Relaxed structures from a DFT study of the reaction SiCl2* → SiCl* + Cl* on Si-terminated CoSi2(111) precovered with 10.8 O per nm²

They can include metastable forms and reference structures, such as a clean host or a free molecule. Learned potentials proposed many of the starting structures, and made any amorphous part.

A slab (Co36O12Si72), relaxed in rev-vdW-DF2 with the first 54 atoms held:
120
Lattice="11.3475 0 0 -5.6737 9.8272 0 0 0 27.5" pbc="T T F"
Si 0 2.184 6
Si 3.783 2.184 6
Si 7.565 2.184 6
Si -1.891 5.46 6
Si 1.891 5.46 6
Si 5.674 5.46 6
Si -3.782 8.735 6
Si 0 8.735 6
Si 3.783 8.735 6
Co 1.891 1.092 6.772
Co 5.674 1.092 6.772
Co 9.456 1.092 6.772
Co 0 4.368 6.772
Co 3.783 4.368 6.772
Co 7.565 4.368 6.772
Co -1.891 7.643 6.772
Co 1.891 7.643 6.772
Co 5.674 7.643 6.772
Si 0 0 7.544
Si 3.783 0 7.544
Si 7.565 0 7.544
Si -1.891 3.276 7.544
Si 1.891 3.276 7.544
Si 5.674 3.276 7.544
Si -3.783 6.552 7.544
Si 0 6.552 7.544
Si 3.783 6.552 7.544
Si 1.891 1.092 9.088
Si 5.674 1.092 9.088
Si 9.456 1.092 9.088
Si 0 4.368 9.088
Si 3.783 4.368 9.088
Si 7.565 4.368 9.088
Si -1.891 7.643 9.088
Si 1.891 7.643 9.088
Si 5.674 7.643 9.088
Co 0 0 9.861
Co 3.783 0 9.861
Co 7.565 0 9.861
Co -1.891 3.276 9.861
Co 1.891 3.276 9.861
Co 5.674 3.276 9.861
Co -3.783 6.552 9.861
Co 0 6.552 9.861
Co 3.783 6.552 9.861
Si 0 2.184 10.633
Si 3.783 2.184 10.633
Si 7.565 2.184 10.633
Si -1.891 5.46 10.633
Si 1.891 5.46 10.633
Si 5.674 5.46 10.633
Si -3.782 8.735 10.633
Si 0 8.735 10.633
Si 3.783 8.735 10.633
Si 7.571 0.029 12.157
Si -1.851 3.265 12.18
Si 1.917 3.258 12.19
Si 5.717 3.33 12.166
Si -3.751 6.506 12.168
Si 0.042 6.532 12.173
Si 3.783 6.528 12.189
Si 5.665 9.749 12.194
Si -1.884 9.786 12.175
Co 0.032 2.117 12.917
Co 3.842 2.163 12.906
Co 7.576 2.221 12.94
Co -1.835 5.427 12.92
Co 0.026 8.75 12.891
Co 1.867 5.407 13.043
Co -3.776 8.666 12.985
Co 3.69 8.693 12.99
Co 5.709 5.524 13.053
Si 3.818 4.364 13.616
Si 1.943 1.081 13.655
Si 5.72 1.067 13.695
Si 9.456 1.155 13.697
Si 7.587 4.401 13.714
Si -1.822 7.594 13.692
Si 0.012 4.274 13.798
Si 1.811 7.537 13.767
Si 5.639 7.693 13.812
Si 3.924 2.217 15.181
Si 7.602 2.207 15.248
Si -1.844 5.371 15.212
Si 0.095 8.65 15.188
Si 3.746 8.988 15.176
Si 0.159 2.008 15.285
Si -3.515 8.655 15.257
Co 4.454 4.453 15.704
Si 2.286 4.872 15.845
Co 2.129 1.013 15.954
Co 5.839 0.974 15.984
Co 9.518 1.275 16.05
Co 7.492 4.402 15.955
Co 0.996 6.685 16.006
Co 0.057 4.153 16.054
Co -1.723 7.49 16.058
Co 5.833 9.334 16.076
Si -1.692 9.737 16.55
Si 5.724 7.31 16.731
Si 9.3 3.373 16.773
Si 2.886 7.497 16.753
O 4.305 6.46 16.896
O 5.938 4.174 17.027
O 1.777 3.966 17.237
Si 5.291 2.684 17.267
Si 2.458 2.474 17.641
O 6.871 6.636 17.682
Si -1.025 6.049 17.816
Si 4.168 9.731 17.77
O -1.179 4.347 17.873
O 0.527 6.451 17.876
Si -3.052 7.503 17.974
O 3.109 8.486 18.104
Si 1.108 0.241 18.207
O 3.972 2.781 18.269
O 1.584 1.718 18.817
O -3.544 8.874 18.754
O 10.963 0.026 18.97
O -2.088 6.6 18.976
